Calculated properties

compound & system & method & remark & segregation energy relative to a substitutional site in bulk NiAl (negative = favorable segregation) [eV] \\
\hline
P_Ni at the Σ3 (111)[1$\bar{1}$0] STGB in CsCl-type NiAl & substituting for Ni 2.6 Å from the boundary plane, one solute atom per 0.57 nm² & DFT-r2SCAN & not checked against measurements & -0.58 \\